HgMnF<sub>6</sub> (C2/m)
functional: vdW-DF-cx+SOC
net magnetic moment: 0.37 μB per atom

VB2 (R-3m), on the lattice of CrB2
functional: rMS-RPBEl
calculated band gap: 0.00 eV
experiment: unstrained VB2 (P6/mmm): band gap 0 eV (a metal, no gap)